Calculated properties

* Li2CaAg2As2 in R-3m, (10-11) surface, 7.5 Å film: DFT-PBEsol IP 3.6 eV
* ZrSeTe in P21/m, sheet, 1 layer: r²SCAN+D3(BJ) IP 5.1 eV